[DFT (r2SCAN)] Dy2Au3Ga5 (Cmc2_1), (061) surface: E_surf = 1.18 J m⁻²
[r2SCAN+rVV10] zinc telluride (ZnTe) (P6_3mc), (11-23) surface (remark: perhaps lowered by a distortion): E_surf = 0.54 J m⁻²; vs measured: ZnTe (F-43m): surface energy 0.56 J/m² ((110) face, fracture energy, fracture experiments)
[r2SCAN+rVV10] β-divanadium pentoxide (P2_1/m), (001) surface: E_surf = 0.20 J m⁻²
[DFT (r2SCAN)] NaAg15Al16Te8Se24 (P1), (1-10) surface: E_surf = 0.43 J m⁻²
[r2SCAN+rVV10] Dy5Se4 (R-3m), (10-17) surface (remark: perhaps lowered by a distortion): E_surf = 0.75 J m⁻²
[DFT (r2SCAN)] Co19Si8B4 (C2), (100) surface: E_surf = 2.55 J m⁻²
[r2SCAN+rVV10] Hf3ZrO (Cm), (001) surface: E_surf = 2.10 J m⁻²
[DFT (r2SCAN)] BaNb3O7N (Cm), (40-1) surface: E_surf = 0.65 J m⁻²
[r2SCAN+rVV10] Ag2ZnIn2S5 (C2221), (501) surface: E_surf = 0.60 J m⁻²
[DFT (r2SCAN)] K2Pb2O3 (I2_13), (310) surface: E_surf = 0.45 J m⁻²
[DFT (r2SCAN)] Cs12RhIr3F28 (Immm), (11-1) surface: E_surf = 0.16 J m⁻²
[DFT (r2SCAN)] Tc3FeGa4 (P4/mmm), (103) surface: E_surf = 1.38 J m⁻²
[r2SCAN+rVV10] CdC2N4H8S2Br2 (Pnma), (210) surface: E_surf = 0.19 J m⁻²
[DFT (r2SCAN)] Ni4Al3Si (R3), (21-31) surface, NSP calculation: E_surf = 1.87 J m⁻²
[DFT (r2SCAN)] Zr4PdGa (I422), (100) surface: E_surf = 1.89 J m⁻²
[DFT (r2SCAN)] durangite (NaAl(AsO4)F), (100) surface: E_surf = 0.77 J m⁻²
[DFT (r2SCAN)] NaHgGe (P2_1/c), (10-2) surface: E_surf = 0.43 J m⁻²
[DFT (r2SCAN)] strontium hexafluorozirconate (SrZrF6) (Cmme), (110) surface: E_surf = 0.45 J m⁻²
[DFT (r2SCAN)] Sc3Te (Cmcm), (010) surface: E_surf = 0.89 J m⁻²
[DFT-PBEsol] SrCu4As2 (R-3m), (10-17) surface: E_surf = 0.90 J m⁻²
[r2SCAN+rVV10] BaSbSe2F (P-1), (001) surface: E_surf = 0.17 J m⁻²
[DFT (r2SCAN)] gadolinium titanate pyrochlore, (331) surface: E_surf = 1.17 J m⁻²
[DFT (r2SCAN)] Be15VO16 (P1), (1-11) surface: E_surf = 1.19 J m⁻²
[r2SCAN+rVV10] Hg8Cd3MoTe12 (P1), (101) surface: E_surf = 0.29 J m⁻²